First-principles data

Formula, System, Method, Remark, Result
pristine (0001) facet of Re, "ordered monolayer of the phosphonic acid C12H27O3P (R-PO(OH)2 → RPO3H* + ½ H2, R = dodecyl), surface density 3.81 molecules per nm², 1 in each cell", rev-vdW-DF2, -, number of gauche bonds in the tails 0 per cell; mean number of bonds to the surface 3 per molecule; mean bond length from the molecule's O to the surface's Re 2.33 Å
adsorbate-free RuAl(110), "ordered monolayer of the phosphonic acid C10H6F17O3P (R-PO(OH)2 → RPO3H* + ½ H2, R = 1H,1H,2H,2H-perfluorodecyl), surface density 3.19 molecules per nm², 2 in each cell", rev-vdW-DF2, r2SCAN+rVV10's magnetism here may be an artefact, number of gauche bonds in the tails 0 per cell; mean number of bonds to the surface 2 per molecule; mean bond length from the molecule's O to the surface's Al 1.91 Å; mean bond length from the molecule's O to the surface's Ru 2.29 Å
pristine (111) facet of Pt, "ordered monolayer of the carboxylic acid C9H18O2 (R-COOH → RCOO* + ½ H2, R = octyl), surface density 4.28 molecules per nm², 2 in each cell", rev-vdW-DF2, -, number of gauche bonds in the tails 0 per cell; mean number of bonds to the surface 2 per molecule; mean bond length from the molecule's O to the surface's Pt 2.12 Å
pristine (111) facet of Al, "ordered monolayer of the thiol C12H26S (R-SH → RS* + ½ H2, R = dodecyl), surface density 4.15 molecules per nm², 2 in each cell", rev-vdW-DF2, -, number of gauche bonds in the tails 0 per cell; mean number of bonds to the surface 2 per molecule; mean bond length from the molecule's S to the surface's Al 2.46 Å
bare GaN(10-10), "ordered monolayer of the amine C12H27N (R-NH2 → RNH2*, R = dodecyl), 3.04 molecules per nm², 1 per cell", rev-vdW-DF2, "protons moved, so the layer isn't quite the equation's product", number of gauche bonds in the tails 0 per cell; mean number of bonds to the surface 1 per molecule; bond length from the molecule's N to the surface's Ga 1.90 Å
adsorbate-free ZrN(100), "ordered monolayer of the carboxylic acid C13H26O2 (R-COOH → RCOO* + ½ H2, R = dodecyl), surface density 4.77 molecules per nm², 1 in each cell", rev-vdW-DF2, -, number of gauche bonds in the tails 0 per cell; mean number of bonds to the surface 2 per molecule; mean bond length from the molecule's O to the surface's Zr 2.20 Å
pristine (110) facet of Nb, "ordered monolayer of the phosphonic acid C12H27O3P (R-PO(OH)2 → RPO3H* + ½ H2, R = dodecyl), surface density 4.34 molecules per nm², 1 in each cell", rev-vdW-DF2, -, number of gauche bonds in the tails 0 per cell; mean number of bonds to the surface 4 per molecule; mean bond length from the molecule's O to the surface's Nb 2.32 Å
bare AlN(10-10), "ordered monolayer of the thiol C11H24S (R-SH → RS* + H*, R = undecyl, H* on a surface anion), 3.24 molecules per nm², 1 per cell", rev-vdW-DF2, -, number of gauche bonds in the tails 0 per cell; mean number of bonds to the surface 2 per molecule; mean bond length from the molecule's S to the surface's Al 2.47 Å
bare rutile SnO2(110), "ordered monolayer of the phosphonic acid C6H6F9O3P (R-PO(OH)2 → RPO3H* + H*, R = 1H,1H,2H,2H-perfluorohexyl, H* on a surface anion), 2.33 molecules per nm², 1 per cell", rev-vdW-DF2, "sensitive to the slab's thickness; protons moved, so the layer isn't quite the equation's product", number of gauche bonds in the tails 0 per cell; mean number of bonds to the surface 2 per molecule; mean bond length from the molecule's O to the surface's Sn 2.08 Å
"bare tetragonal SrTiO3(001), SrO-ended", "ordered monolayer of the sulfonic acid C8H18O3S (R-SO3H → RSO3* + H*, R = octyl, H* on a surface anion), surface density 4.95 molecules per nm², 3 in each cell", rev-vdW-DF2, -, number of gauche bonds in the tails 0 per cell; mean number of bonds to the surface 3.67 per molecule; mean bond length from the molecule's O to the surface's Sr 2.70 Å
"bare CoSi2(111), ending in a Si-Co-Si trilayer", "ordered monolayer of the amine C12H27N (R-NH2 → RNH2*, R = dodecyl), surface density 3.28 molecules per nm², 2 in each cell", rev-vdW-DF2, -, number of gauche bonds in the tails 0 per cell; mean number of bonds to the surface 1 per molecule; mean bond length from the molecule's N to the surface's Si 2.05 Å
adsorbate-free wurtzite-structure ZnO(10-10), "ordered monolayer of the thiol C6H5F9S (R-SH → RS* + H*, R = 1H,1H,2H,2H-perfluorohexyl, H* on a surface anion), surface density 1.99 molecules per nm², 1 in each cell", rev-vdW-DF2, -, number of gauche bonds in the tails 0 per cell; mean number of bonds to the surface 2 per molecule; mean bond length from the molecule's S to the surface's Zn 2.40 Å
pristine (111) facet of Ag, "ordered monolayer of the sulfonic acid C18H38O3S (R-SO3H → RSO3* + ½ H2, R = octadecyl), surface density 3.47 molecules per nm², 1 in each cell", rev-vdW-DF2, -, number of gauche bonds in the tails 0 per cell; mean number of bonds to the surface 3 per molecule; mean bond length from the molecule's O to the surface's Ag 2.37 Å
pristine (111) facet of Au, "ordered monolayer of the phosphonic acid C6H6F9O3P (R-PO(OH)2 → RPO3H* + ½ H2, R = 1H,1H,2H,2H-perfluorohexyl), surface density 2.75 molecules per nm², 1 in each cell", rev-vdW-DF2, without the herringbone reconstruction, number of gauche bonds in the tails 0 per cell; mean number of bonds to the surface 2 per molecule; mean bond length from the molecule's O to the surface's Au 2.30 Å
bare Mo(110), "ordered monolayer of the phosphonic acid C11H26NO3P (R-PO(OH)2 → RPO3H* + ½ H2, R = 11-aminoundecyl), 4.09 molecules per nm², 2 per cell", rev-vdW-DF2, -, number of gauche bonds in the tails 0 per cell; mean number of bonds to the surface 3.5 per molecule; mean bond length from the molecule's O to the surface's Mo 2.33 Å
adsorbate-free hexagonal-phase La2O3(0001), "ordered monolayer of the phosphonic acid C12H27O3P (R-PO(OH)2 → RPO3H* + H*, R = dodecyl, H* on a surface anion), surface density 2.99 molecules per nm², 2 in each cell", rev-vdW-DF2, "protons moved, so the layer isn't quite the equation's product; includes a rearrangement of the surface", number of gauche bonds in the tails 0 per cell; mean number of bonds to the surface 7 per molecule; mean bond length from the molecule's O to the surface's La 2.71 Å
"OH-saturated 4H-SiC(0001), each outermost Si carrying one OH", "ordered monolayer of the silanetriol C11H26O3Si (O-H* + R-Si(OH)3 → O-Si(OH)2R* + H2O, R = undecyl), surface density 4.88 molecules per nm², 2 in each cell", rev-vdW-DF2, on the hexagonally stacked one of this polytype's two terraces; the silanes aren't cross-linked, number of gauche bonds in the tails 0 per cell; mean number of bonds to the surface 1 per molecule; mean bond length from the molecule's Si to the surface's O 1.69 Å
bare Ni(111), "ordered monolayer of the sulfonic acid C8H18O3S (R-SO3H → RSO3* + ½ H2, R = octyl), 4.81 molecules per nm², 1 per cell", rev-vdW-DF2, -, number of gauche bonds in the tails 0 per cell; mean number of bonds to the surface 2 per molecule; mean bond length from the molecule's O to the surface's Ni 1.96 Å
unmodified ZrO2(001) in the monoclinic phase, "ordered monolayer of the thiol C18H38S (R-SH → RS* + H*, R = octadecyl, H* on a surface anion), surface density 2.48 molecules per nm², 2 in each cell", rev-vdW-DF2, includes a rearrangement of the surface, number of gauche bonds in the tails 0 per cell; mean number of bonds to the surface 1.5 per molecule; mean bond length from the molecule's S to the surface's Zr 2.67 Å
adsorbate-free TiN(100), "ordered monolayer of the alcohol C4H10O (R-OH → RO* + ½ H2, R = butyl), surface density 4.48 molecules per nm², 2 in each cell", rev-vdW-DF2, -, number of gauche bonds in the tails 0 per cell; mean number of bonds to the surface 1 per molecule; mean bond length from the molecule's O to the surface's Ti 1.85 Å
adsorbate-free RuO2(110), "ordered monolayer of the carboxylic acid C13H26O2 (R-COOH → RCOO* + H*, R = dodecyl, H* on a surface anion), surface density 5.1 molecules per nm², 2 in each cell", rev-vdW-DF2, "r2SCAN+rVV10's magnetism here may be an artefact; not every molecule is bonded to the surface; protons moved, so the layer isn't quite the equation's product; without spin, though the layer may be magnetic", number of gauche bonds in the tails 0 per cell; mean number of bonds to the surface 1 per molecule; mean bond length from the molecule's O to the surface's Ru 2.08 Å
adsorbate-free MgO(100), "ordered monolayer of the phosphonic acid C4H11O3P (R-PO(OH)2 → RPO3H* + H*, R = butyl, H* on a surface anion), surface density 3.25 molecules per nm², 2 in each cell", rev-vdW-DF2, -, number of gauche bonds in the tails 0 per cell; mean number of bonds to the surface 2 per molecule; mean bond length from the molecule's O to the surface's Mg 2.05 Å
pristine (10-10) facet of Ru, "ordered monolayer of the amine C4H11N (R-NH2 → RNH2*, R = butyl), surface density 3.49 molecules per nm², 2 in each cell", rev-vdW-DF2, -, number of gauche bonds in the tails 0 per cell; mean number of bonds to the surface 1 per molecule; mean bond length from the molecule's N to the surface's Ru 2.21 Å
adsorbate-free NiAl(110), "ordered monolayer of the carboxylic acid C13H23F3O2 (R-COOH → RCOO* + ½ H2, R = 12,12,12-trifluorododecyl), surface density 4.33 molecules per nm², 1 in each cell", rev-vdW-DF2, -, number of gauche bonds in the tails 0 per cell; mean number of bonds to the surface 2 per molecule; mean bond length from the molecule's O to the surface's Al 1.90 Å
pristine (100) facet of Cu, "ordered monolayer of the sulfonic acid C10H5F17O3S (R-SO3H → RSO3* + ½ H2, R = 1H,1H,2H,2H-perfluorodecyl), surface density 3.16 molecules per nm², 1 in each cell", rev-vdW-DF2, -, number of gauche bonds in the tails 0 per cell; mean number of bonds to the surface 4 per molecule; mean bond length from the molecule's O to the surface's Cu 2.21 Å
pristine (110) surface of rutile GeO2, "ordered monolayer of the alcohol C4H10O (R-OH → RO* + H*, R = butyl, H* on a surface anion), surface density 3.74 molecules per nm², 2 in each cell", rev-vdW-DF2, "sensitive to the slab's thickness; protons moved, so the layer isn't quite the equation's product", number of gauche bonds in the tails 0 per cell; mean number of bonds to the surface 1 per molecule; mean bond length from the molecule's O to the surface's Ge 1.96 Å